Task: estimate the r2SCAN result for Zr5GeBi3 (#193).
Answer: 400–700 nm absorption cross section per volume of a sphere in water in the small-particle limit 14 μm²/μm³ and 700–1350 nm absorption cross section per volume of a sphere in water in the small-particle limit 4.5 μm²/μm³

Q: What does r2SCAN give for CaNiGeN (P4/nmm)?
A: The 400–700 nm absorption cross section per volume of a sphere in water in the small-particle limit is 19 μm²/μm³ and the 700–1350 nm absorption cross section per volume of a sphere in water in the small-particle limit is 8.4 μm²/μm³.

Task: estimate the r2SCAN result for LaMg2Ga (Cmcm).
Answer: 400–700 nm absorption cross section per volume of a sphere in water in the small-particle limit 15 μm²/μm³ and 700–1350 nm absorption cross section per volume of a sphere in water in the small-particle limit 3.0 μm²/μm³

Task: estimate the r2SCAN result for V6GaP (#200).
Answer: 400–700 nm absorption cross section per volume of a sphere in water in the small-particle limit 10 μm²/μm³ and 700–1350 nm absorption cross section per volume of a sphere in water in the small-particle limit 3.9 μm²/μm³

Task: estimate the r2SCAN result for Ir2Zn5Ga (#71).
Answer: 400–700 nm absorption cross section per volume of a sphere in water in the small-particle limit 17 μm²/μm³ and 700–1350 nm absorption cross section per volume of a sphere in water in the small-particle limit 5.6 μm²/μm³

Q: What does r2SCAN give for Sr3In2Ga4 (#12)?
A: The 400–700 nm absorption cross section per volume of a sphere in water in the small-particle limit is 15 μm²/μm³ and the 700–1350 nm absorption cross section per volume of a sphere in water in the small-particle limit is 5.1 μm²/μm³.

Q: What does r2SCAN give for AgAuTe2 (P4/mmm)?
A: The 400–700 nm absorption cross section per volume of a sphere in water in the small-particle limit is 25 μm²/μm³ and the 700–1350 nm absorption cross section per volume of a sphere in water in the small-particle limit is 1.8 μm²/μm³.

Q: What does r2SCAN give for Sr2NiSi2 (#12)?
A: The 400–700 nm absorption cross section per volume of a sphere in water in the small-particle limit is 21 μm²/μm³ and the 700–1350 nm absorption cross section per volume of a sphere in water in the small-particle limit is 9.4 μm²/μm³.

Q: What does r2SCAN give for Zr2GaN (#194)?
A: The 400–700 nm absorption cross section per volume of a sphere in water in the small-particle limit is 14 μm²/μm³ and the 700–1350 nm absorption cross section per volume of a sphere in water in the small-particle limit is 5.1 μm²/μm³.

Task: estimate the r2SCAN result for HfTi3P4 (P3m1).
Answer: 400–700 nm absorption cross section per volume of a sphere in water in the small-particle limit 15 μm²/μm³ and 700–1350 nm absorption cross section per volume of a sphere in water in the small-particle limit 5.0 μm²/μm³

Q: What does r2SCAN give for MoRh7 (#225)?
A: The 400–700 nm absorption cross section per volume of a sphere in water in the small-particle limit is 6.5 μm²/μm³ and the 700–1350 nm absorption cross section per volume of a sphere in water in the small-particle limit is 1.5 μm²/μm³.

Task: estimate the r2SCAN result for TaRu2Be (#225).
Answer: 400–700 nm absorption cross section per volume of a sphere in water in the small-particle limit 7.8 μm²/μm³ and 700–1350 nm absorption cross section per volume of a sphere in water in the small-particle limit 7.2 μm²/μm³